{"formula": "magnesium phosphide Mg3P2", "sg": "P42/nmc, tetragonal", "xc": "DFT (r2SCAN)", "band gap Eg neglecting spin-orbit coupling (r2SCAN) [eV]": 1.83, "measured": "Mg3P2 (Ia-3): band gap = 1.6 eV (approximate value)"}
{"formula": "cerium titanium oxide CeTi2O6", "sg": "C2/c, monoclinic", "xc": "DFT (r2SCAN)", "band gap Eg neglecting spin-orbit coupling (r2SCAN) [eV]": 1.83, "measured": "CeTi2O6 (C2/m): band gap = 2.7 eV"}
{"formula": "Li4NI", "sg": "Pbcm, orthorhombic", "xc": "DFT (r2SCAN)", "band gap Eg neglecting spin-orbit coupling (r2SCAN) [eV]": 2.27}
{"formula": "barium calcium molybdenum oxide BaCa2MoO6", "sg": "R-3, rhombohedral", "xc": "DFT (r2SCAN)", "band gap Eg neglecting spin-orbit coupling (r2SCAN) [eV]": 2.99}
{"formula": "hafnium tin oxide Hf3SnO8", "sg": "P2, monoclinic", "xc": "DFT (r2SCAN)", "band gap Eg neglecting spin-orbit coupling (r2SCAN) [eV]": 4.41}
{"formula": "CsBBr4", "sg": "Cmcm, orthorhombic", "xc": "DFT (r2SCAN)", "band gap Eg neglecting spin-orbit coupling (r2SCAN) [eV]": 5.13}
{"formula": "strontium palladium sulfide SrPd2S3", "sg": "P41212, tetragonal", "xc": "DFT (r2SCAN)", "band gap Eg neglecting spin-orbit coupling (r2SCAN) [eV]": 1.11}
{"formula": "thallium indium bromide Tl3InBr4", "sg": "I4/mmm, tetragonal", "xc": "DFT (r2SCAN)", "band gap Eg neglecting spin-orbit coupling (r2SCAN) [eV]": 1.63}
{"formula": "lithium yttrium bromide LiYBr4", "sg": "P2/m, monoclinic", "xc": "DFT (r2SCAN)", "band gap Eg neglecting spin-orbit coupling (r2SCAN) [eV]": 3.40}
{"formula": "Cs2Zn3SiAs4", "sg": "C222, orthorhombic", "xc": "DFT (r2SCAN)", "band gap Eg neglecting spin-orbit coupling (r2SCAN) [eV]": 0.41}
{"formula": "MgSn2O2(PO4)2", "sg": "Fdd2, orthorhombic", "xc": "DFT (r2SCAN)", "band gap Eg neglecting spin-orbit coupling (r2SCAN) [eV]": 3.62}
{"formula": "sodium thallium thorium chloride NaTlThCl6", "sg": "P-31c, trigonal", "xc": "DFT (r2SCAN)", "band gap Eg neglecting spin-orbit coupling (r2SCAN) [eV]": 4.29}
{"formula": "lithium thallium iodide LiTlI4", "sg": "I-4, tetragonal", "xc": "DFT (r2SCAN)", "band gap Eg neglecting spin-orbit coupling (r2SCAN) [eV]": 1.50}
{"formula": "sodium magnesium hydride Na2Mg3H8", "sg": "C2/m, monoclinic", "xc": "DFT (r2SCAN)", "band gap Eg neglecting spin-orbit coupling (r2SCAN) [eV]": 4.27}
{"formula": "strontium tungsten oxide SrWO4", "sg": "Cmc21, orthorhombic", "xc": "DFT (r2SCAN)", "band gap Eg neglecting spin-orbit coupling (r2SCAN) [eV]": 2.78}
{"formula": "C11H11NO6", "sg": "P-1", "xc": "DFT (r2SCAN)", "band gap Eg neglecting spin-orbit coupling (r2SCAN) [eV]": 3.34}